Calculated properties

SrScP (space group P4/nmm) was studied in r2SCAN+rVV10, where its layer thickness between outermost atomic planes equals 5.88 Å, its relaxation strain of the exfoliated layer equals -1.1 %, its interlayer distance in the bulk crystal equals 9.66 Å and its minimum interatomic separation between neighbouring layers equals 4.65 Å. InPS4 (space group C2/m) was studied in r2SCAN+rVV10, where its layer thickness between outermost atomic planes equals 3.94 Å, its interlayer distance in the bulk crystal equals 6.09 Å and its minimum interatomic separation between neighbouring layers equals 3.53 Å. Y3C (space group Immm) was studied in r2SCAN+rVV10, where its layer thickness between outermost atomic planes equals 3.31 Å, its interlayer distance in the bulk crystal equals 5.66 Å and its minimum interatomic separation between neighbouring layers equals 3.86 Å. InGaTeSe (space group P3m1) was studied in r2SCAN+rVV10, where its layer thickness between outermost atomic planes equals 5.17 Å, its relaxation strain of the exfoliated layer equals -0.5 %, its interlayer distance in the bulk crystal equals 8.40 Å and its minimum interatomic separation between neighbouring layers equals 4.01 Å. Within r2SCAN+rVV10, Ta2CSe2 (space group R-3m) is found to have a layer thickness between outermost atomic planes of 5.84 Å, a relaxation strain of the exfoliated layer of 0.0 %, an interlayer distance in the bulk crystal of 9.12 Å and a minimum interatomic separation between neighbouring layers of 3.80 Å. Sr2IrCu (space group R3m) was studied in r2SCAN+rVV10, where its layer thickness between outermost atomic planes equals 3.80 Å, its relaxation strain of the exfoliated layer equals 0.8 %, its interlayer distance in the bulk crystal equals 7.80 Å and its minimum interatomic separation between neighbouring layers equals 4.61 Å. Sr2CuO2Br2 (space group I4/mmm) was studied in r2SCAN+rVV10, where its layer thickness between outermost atomic planes equals 6.26 Å, its relaxation strain of the exfoliated layer equals -0.7 %, its interlayer distance in the bulk crystal equals 8.62 Å and its minimum interatomic separation between neighbouring layers equals 3.76 Å. Bi2OS2 (space group Ibam) was studied in r2SCAN+rVV10, where its layer thickness between outermost atomic planes equals 2.81 Å, its interlayer distance in the bulk crystal equals 5.56 Å and its minimum interatomic separation between neighbouring layers equals 3.08 Å.